DFT results

r2SCAN+rVV10 predicts that a rutile TiO2 supercell (16 formula units) with 1 Be and 2 Sb substituting for Ti atoms (lowest arrangement found, stress-free, space group P1, the ideal rutile cell's axes a ≤ b) (remark: not checked against measurements; the rutile cell is partly reconstructed; the rutile cell can't hold a distortion that may lower it; the cell is polar, so this may be a frozen ferroelectric's response; undoped rutile TiO2 comes out much too soft; includes local shifts around the defects) has an ionic polarization from formal charges of 10.9 μC/cm².